{"compound": "GaNb3Si(110) surface", "space_group": "Cmmm, #65", "method": "r2SCAN meta-GGA", "work function [eV]": 4.00}
{"compound": "DyTlS2", "space_group": "R-3m, #166", "method": "r²SCAN+rVV10", "density [g/cm³]": 6.97, "energy above competing phases [meV/atom]": -37}
{"compound": "GaPdLi2", "space_group": "F-43m, #216", "method": "the RPA on formation and cohesion (on r²SCAN's orbitals)", "cohesive energy by the RPA [eV per atom]": 2.81, "formation energy by the RPA [eV per atom]": -0.516}
{"compound": "VMgF5", "space_group": "C2/c, #15", "method": "r²SCAN+U", "formation energy [eV per atom]": -3.44}